Formula  Space group  System  Theory  Remark  Highest-frequency Γ mode without LO–TO splitting [cm^-1]
F  R-3m  -  rVV10  without LO-TO splitting  905
rubidium potassium iodide (Rb₃KI₄)  Cmmm  -3% equibiaxial strain in (001), other strain components zero  PBEsol  without LO-TO splitting  118